According to r2SCAN meta-GGA, tetragonal Sc2AuGa intermetallic (space group P4/mmm) has a shortest Sc–Au distance of 2.92 Å and a shortest Sc–Ga distance of 2.92 Å.
At the r2SCAN meta-GGA level, hexagonal strontium nickel gold arsenide Sr2NiAuAs2 (space group P-6m2) shows an interband ε_2 averaged over 800–2500 nm of 12.
According to r2SCAN meta-GGA, hexagonal Ca3Au5 intermetallic (space group P-62m) has a density of states at the Fermi energy including spin-orbit interaction of 0.31 per eV per atom.
At the r2SCAN meta-GGA level, orthorhombic potassium silver cadmium bromide K2AgCdBr5 (space group Cmc2_1) shows an E_g (r2SCAN, no SOC) of 2.65 eV.
At the r2SCAN meta-GGA level, tetragonal ScNi9Zn2 intermetallic (space group P4/mmm) shows a bare conduction-electron plasma energy E_p of 3.90 eV, a lowest of the three principal unscreened plasma energies of 3.13 eV, a ħω of the lowest plasmon of 11.48 eV, a plasmonic quality factor −ε_1/ε_2 at 633 nm of 0.59, an α_s (opaque sample) of 35 % and a VLT (10 nm film) of 23 %.
At the r2SCAN+rVV10 shifted to the HSE06 gap level, orthorhombic ZnPd(NH3)4(C2O4)2·4H2O (space group I222) shows a direct absorption edge (α = 1 μm⁻¹) of 5.50 eV, a computed onset–gap separation (E_onset − E_gap) of 0.42 eV, a direct absorption edge (α = 10 μm⁻¹) of 6.83 eV, a 589 nm absorption coefficient due to k-conserving transitions of 0.00 per μm and a theoretical maximum power conversion efficiency of a 0.5 μm thick solar cell from direct absorption of 0.0 %.
According to r2SCAN+U, tetragonal nickel tantalum oxide NiTaO4 (space group I4_1md) has a hull distance of 90 meV/atom, a D_calc of 7.83 g/cm3 and a formation energy with SOC of -2.212 eV atom⁻¹.
According to r2SCAN meta-GGA, Sr5Cu4 (space group P63/mcm) has an optical absorption per unit volume of a small spherical particle in water between 400 and 700 nm of 42 μm²/μm³ and an optical absorption per unit volume of a small spherical particle in water between 700 and 1350 nm of 5.5 μm²/μm³.
At the r2SCAN+rVV10 level, monoclinic thallium titanium chloride Tl3TiCl7 (space group Cm) shows an electron effective mass along a direction 19° from [001] of 4.0 m_e, a conduction-band effective mass along b of 4.6 m_e and a m_e* (19° from a*) of 6.3 m_e.
At the r2SCAN+rVV10 level, cubic Cs3SbO3 (space group P2_13) shows a rigidity modulus of 8.2 GPa, an E of 22.0 GPa, a ν of 0.34, a D_calc of 5.05 g/cm3, an inverse volume compressibility of 22.7 GPa and a universal anisotropy index A^U of 1.3.
At the r2SCAN meta-GGA level, monoclinic lanthanum gallium titanium oxide LaGaTiO5 (space group C2/c) shows an electron effective mass along the c axis of 0.85 m_e, an electron effective mass perpendicular to the bc plane of 2.8 m_e and a conduction-band effective mass along b of 4.1 m_e.
According to r2SCAN meta-GGA, tetragonal protactinium rhodium carbide Pa2RhC2 (space group I4/mmm) has a number of electrons in occupied 6d states per Pa atom of 2.7, a number of electrons in occupied 5f states per Pa atom of 1.5, a centre of gravity of the occupied Pa 5f states with respect to the Fermi energy of -1.99 eV, a number of electrons in occupied 4d states per Rh atom of 8.1, a centre of gravity of the occupied Rh 4d states with respect to the Fermi energy of -2.93 eV and a number of electrons in occupied 2p states per C atom of 2.9.